We ran r²SCAN on the (1-13) La4Cu6MnS10 surface (P-1) (top layer 2 S, then La) and found that its Mn magnetic moment (topmost sites, within atomic spheres) is 4.22 μB.
When the (103) surface of SrCo2Ge2 (I4/mmm) (ending in Co over Ge) is calculated with r²SCAN, the Co magnetic moment (topmost sites, within atomic spheres) is 1.72 μB.
When the (101) Co2Pt3 surface (I4/mmm) (top layer Co, then Pt) is calculated with r²SCAN, the Co magnetic moment (topmost sites, within atomic spheres) is 2.24 μB and the Pt magnetic moment (topmost sites, within atomic spheres) is 0.35 μB.
When the (10-11) MnCo2Al4 surface (R-3m) (top layer Al, then Co, Al and Mn) is calculated with r²SCAN, the Mn magnetic moment (topmost sites, within atomic spheres) is 3.19 μB.
When the (11-3) Y2AlCrO6 surface (P2_1/c) (top layer O, then 3 O) is calculated with r²SCAN+U, the Cr magnetic moment (topmost sites, within atomic spheres) is 2.30 μB.
We ran r²SCAN+rVV10 on the (001) SrMnSb2 surface (P4/nmm) (top layer a half layer of Sb, then Sr) and found that its Mn magnetic moment (topmost sites, within atomic spheres) is 4.05 μB.
When the (001) surface of brannerite-type MnV2O6 (C2/m) (ending in O over V) is calculated with r²SCAN+U, the Mn magnetic moment (topmost sites, within atomic spheres) is 4.09 μB.
We ran r²SCAN on the (10-10) MnRhAs surface (P-62m) (top layer Mn, then As) and found that its Mn magnetic moment (topmost sites, within atomic spheres) is 4.05 μB.
We ran r²SCAN on the (001) surface of Fe8N (I4/mmm) (ending in half a plane of Fe over Fe) and found that its Fe magnetic moment (topmost sites, within atomic spheres) is 3.16 μB.
When the (010) surface of Co3Ni8 (C2/m) (ending in Co3Ni8 over Co3Ni8) is calculated with r²SCAN, the Ni magnetic moment (topmost sites, within atomic spheres) is 0.85 μB and the Co magnetic moment (topmost sites, within atomic spheres) is 2.14 μB.
We ran r²SCAN on the (111) MnCo surface (Pm-3m) (top layer a half layer of Co, then Mn) and found that its Co magnetic moment (topmost sites, within atomic spheres) is 1.78 μB and its Mn magnetic moment (topmost sites, within atomic spheres) is 3.63 μB.
When the (001) BaCu(PO4)F surface (P2_12_12_1) (top layer BaO, then O) is calculated with r²SCAN, the Cu magnetic moment (topmost sites, within atomic spheres) is 0.67 μB.
We ran r²SCAN on the (100) PtGaCrO6 surface (P4_2nm) (top layer 3 O, then PtGaCr) and found that its Cr magnetic moment (topmost sites, within atomic spheres) is 0.08 μB.
We ran r²SCAN+U on a (011)-oriented surface of MnCrO4 (manganese chromate) (Cmcm) (top layer 4 O, then Cr) and found that its Cr magnetic moment (topmost sites, within atomic spheres) is 0.25 μB and its Mn magnetic moment (topmost sites, within atomic spheres) is 3.96 μB.
When the (111) CsCl-type VMn surface (top layer a half layer of Mn, then V) is calculated with r²SCAN, the Mn magnetic moment (topmost sites, within atomic spheres) is 3.74 μB and the V magnetic moment (topmost sites, within atomic spheres) is 2.37 μB.
We ran r²SCAN+U on the (110) elpasolite Cs2KFeF6 surface (top layer 2 F, then Cs2KFeF2) and found that its Fe magnetic moment (topmost sites, within atomic spheres) is 4.04 μB.
We ran r²SCAN+U on the (100) Mn2Si(P2O7)2 surface (C2/c) (top layer Mn, then O) and found that its Mn magnetic moment (topmost sites, within atomic spheres) is 4.10 μB.
We ran r²SCAN on the (10-1) surface of ZrNbCo2 (P21/m) (ending in Co over Zr) and found that its Co magnetic moment (topmost sites, within atomic spheres) is 1.43 μB.
We ran r²SCAN+rVV10 on the (001) NdScSb surface (I4/mmm) (top layer Nd, then Sb) (remark: 4f moments left out) and found that its Sc magnetic moment (topmost sites, within atomic spheres) is 0.62 μB.
We ran r²SCAN+U on the (001) Sr4Mn3O10 surface (Cmce) (top layer a half layer of O, then SrMnO2) and found that its Mn magnetic moment (topmost sites, within atomic spheres) is 2.35 μB.
We ran r²SCAN on the (10-10) BaIr2O6 surface (P-31m) (top layer a half layer of Ir, then a half layer of O, a half layer of O, a half layer of Ir and BaO2) and found that its Ir magnetic moment (topmost sites, within atomic spheres) is 0.47 μB.
When the (1-11) In2CrTiF8 surface (P-1) (top layer a half layer of In2F2, then F, F, F, CrTi, F, F, F and In2F2) is calculated with r²SCAN+U+rVV10, the Ti magnetic moment (topmost sites, within atomic spheres) is 0.02 μB and the Cr magnetic moment (topmost sites, within atomic spheres) is 3.03 μB.
We ran r²SCAN on the (010) CaBi2RhO6 surface (P2_1/c) (top layer a half layer of O, then O, BiO, CaRh, BiO, O, 2 O and O) and found that its Rh magnetic moment (topmost sites, within atomic spheres) is 0.00 μB.
We ran r²SCAN on the (111) Ba2YbReO6 surface (Fm-3m) (top layer a half layer of Yb, then BaO3) and found that its Yb magnetic moment (topmost sites, within atomic spheres) is 0.28 μB and its Re magnetic moment (topmost sites, within atomic spheres) is 0.41 μB.